Computed values

Ga3Al5O12 (space group R3) was studied in HSE06, where its computed least direct gap equals 6.48 eV, its computed band gap with spin-orbit coupling equals 6.38 eV, its density equals 5.00 g/cm³ and its energy above competing phases equals 24 meV/atom.